DFT results

* substitutional nitrogen impurity (N_O) in amorphous InGaZnO4, at an O site originally bonded to Zn at 1.97 Å, Ga at 2.01 Å, In at 2.11 Å, In at 2.54 Å: DD-PBE0 (remark: a learned potential made the glass; not checked against measurements, and a related check on crystals missed; one site in one model) E_CBM - E(+1/−1) 1.25 eV, E(+1/−1) - E_VBM 2.18 eV